First-principles data

1. wurtzite GaN in P63mc, C on N's site: DD-RSH-CAM (remark: this method missed its lab check) charge-state transition level (+1/0) referenced to the VBM 0.58 eV, charge-state transition level (+1/0) under the CBM 3.05 eV, charge-state transition level (0/-1) referenced to the VBM 1.20 eV, charge-state transition level (0/-1) under the CBM 2.43 eV; vs observed: GaN (P63mc): defect level above the valence band = 0.29 eV (film, for C, donor level of C on N site, p-type Mg-doped, DLTS), defect level above the valence band = 0.29 eV (film, for C, donor, (+1/0) transition, C on N site, MOCVD p-type, DLTS), defect level above the valence band = 0.9 eV (for C, deep acceptor, N site), defect level below the conduction band = 3.28 eV (for C, acceptor, C on N site related, n-type GaN, DLOS)
2. baddeleyite-type HfO2, carbon interstitial defect, overall spin moment 1 μB when the defect charge is -1, 0 μB when it is -2, metastable arrangement when it is -1: DD-r2SCAN (remark: one charge is never the lowest (negative U)) charge-state transition level (-1/-2) referenced to the VBM 3.90 eV, charge-state transition level (-1/-2) under the CBM 2.68 eV
3. Si, indium substitutional, net spin moment: 1 μB for charge 0, 0 μB for charge -1: HISS (remark: this method missed its lab check) charge-state transition level (0/-1) referenced to the VBM 0.21 eV, charge-state transition level (0/-1) under the CBM 1.21 eV; vs observed: Si (Fd-3m): defect level above the valence band = 0.16 eV (for In, 300 K, acceptor); Si (diamond, Fd-3m): defect level above the valence band = 0.16 eV (for In, acceptor)
4. beta-Si3N4 in P6_3/m, no. 176, substitutional boron on the silicon site: r2SCAN with HSE06 band edges (remark: the host's gap may be too narrow; this method missed its lab check) charge-state transition level (0/-1) referenced to the VBM 1.03 eV, charge-state transition level (0/-1) under the CBM 4.74 eV